Computed values

slab model of the tetragonal Hf0.5Zr0.5O2 (101) surface (P42/nmc, free-standing, 6 cation layers), indexed on a 3.6 × 3.6 × 5.2 Å cell, Hf and Zr in alternate planes, with 2 H2O taken up on each face, doped with 2 La for Hf and 1 O vacancy per 45 Å² cell, dopants in the second cation layer at the face with the higher vacuum level before doping
functional: one-shot HSE06 on r2SCAN+rVV10 orbitals and geometries
remark: not checked against measurements
La dopant formation energy with hexagonal La2O3 as source and monoclinic HfO2 as sink: -0.272 eV per La